Task: estimate the HSE06 + spin-orbit coupling result for holes in NbRuP [Pnma].
Answer: peak thermoelectric power factor per relaxation time at 600 K 0.0036 ×10¹⁰ W/(m K² s) and peak thermoelectric power factor per relaxation time at 900 K 0.14 ×10¹⁰ W/(m K² s)

Task: estimate the r2SCAN + spin-orbit coupling result for holes in orthorhombic InBiBa2S5 [Cmc21, No. 36].
Answer: peak thermoelectric power factor per relaxation time at 300 K 9.7 ×10¹⁰ W/(m K² s), peak thermoelectric power factor per relaxation time at 600 K 19 ×10¹⁰ W/(m K² s) and peak thermoelectric power factor per relaxation time at 900 K 23 ×10¹⁰ W/(m K² s)

Task: estimate the HSE06 + spin-orbit coupling result for electrons in tetragonal Ruddlesden-Popper Hf2Sr3O7.
Answer: maximum S²σ/τ at 600 K for abs(S) ≥ 100 μV/K 12 ×10¹⁰ W/(m K² s) and maximum S²σ/τ at 900 K for abs(S) ≥ 100 μV/K 26 ×10¹⁰ W/(m K² s)

Task: estimate the HSE06 + spin-orbit coupling result for electrons in CaPt3O6 [Cmmm].
Answer: maximum S²σ/τ at 300 K for abs(S) ≥ 100 μV/K 9.9 ×10¹⁰ W/(m K² s)